DFT results

When PbK2O3 (space group #63) is calculated with HSE06, the theoretical minimum direct band gap is 2.615 eV.

When InBAsSb (space group #25) is calculated with LDA (remark: doubtful: it includes the strain energy of another functional's geometry), the enthalpy of formation is 0.33 eV/atom.

When ScYN2 (space group #12) (+2% biaxial strain in the (001) plane) is calculated with PBEsol, the atomic volume is 13.2 Å³/atom.

When CdHgAsCl (space group P3m1) is calculated with MACE-MPA-0 (machine-learned potential), the minimum optical phonon frequency ω_min at the Γ point (imaginary modes negative) is -27.18 cm^-1.

When TiSO5 (space group #62) is calculated with PBE (remark: doubtful), the orientationally averaged effective hole mass (harmonic average) is 1.573 mₑ.

When ZrSiC2 (space group #160) is calculated with HSE06@PBE, the theoretical minimum direct band gap is 1.851 eV.

We ran MACE-MPA-0 (machine-learned potential) on Ni3PdSiGe3 (space group #6) and found that its VRH shear modulus G is 53.72 GPa and its VRH-averaged elastic modulus E is 141.6 GPa.

We ran LDA on Cu3ScSe3 (space group #148) (+3% biaxial strain in the (0001) plane) and found that its orientationally averaged effective hole mass (harmonic average) is 0.258 mₑ.